PbSn2O6 [P42/mnm], (110) surface / r²SCAN+rVV10 / ionization potential: 7.56 eV
(0001) Ag₁₁Sb surface [R-3m] / RPBE / adsorption energy of S by RPBE: 0.02 eV
threefold N beside Nb in HfO2, 3 nm on 1 nm of SiO2 / DFT (PBEsol) / equivalent oxide thickness: 1.68 nm
Er2CuP2 [P63/mmc] / r2SCAN meta-GGA / formation energy: -1.44 eV/atom
isolated Ti impurity in HfO₂ at Δμ(O) = −3 eV / our DFT code (r²SCAN, Freysoldt) / depth of the first electron: 1.21 eV / optical depth of the first electron: 2.00 eV / binding energy: 0.000 eV
CdAlBSe₄ [I-4] / r²SCAN+rVV10 / formation energy: -0.61 eV/atom
D in Pd with 1000 ppm vacancies at 100 °C / VASP (PBEsol) / migration barrier: 0.292 eV / trap's binding energy: 0.184 eV / log10 of the apparent Sieverts' constant in mol/(m³ Pa^½): 4.01 / log10 of the permeability in mol/(m s Pa^½): -7.109
RbKGeF₆ [F-43m] / r²SCAN+U ΔSCF, scaled to measurement / estimated energy of Eu²⁺'s lowest 4f-5d absorption: 3.89 eV
Hg₃In₂Ga₄S₁₂ [I-4] / G0W0@r²SCAN / theoretical band gap by G0W0: 2.72 eV
AgCdSb₂O₇ [Imma], neutral vacant oxygen site (Va_O) / r2SCAN meta-GGA / change of the net moment by a vacancy: 0.45 μB
InAlSiSe₄ [I222] / HSE06 hybrid DFT / volume: 29.5 Å³/atom
Li2Ca2O3 [R-3m] / r2SCAN meta-GGA / magnetic moment: 0.00 μB/atom
(001) Be(OH)₂ surface [C2] / r²SCAN+rVV10 / ionization potential: 6.78 eV
(010) Ba₂CuNiN₂ surface [Pmmm], spin polarization neglected / r2SCAN meta-GGA / surface energy: 0.57 J/m2
(10-14) LiTlO₂ surface [R-3m] / DD-RSH-CAM, with the vacuum from r²SCAN+rVV10 / ionisation energy by DD-RSH-CAM: 6.73 eV / electron affinity by DD-RSH-CAM: 3.85 eV
SrZrN₂ [R-3m] / r2SCAN meta-GGA / density: 5.89 g/cm³ / energy above competing phases: -85 meV/atom / cohesive energy: 5.83 eV/atom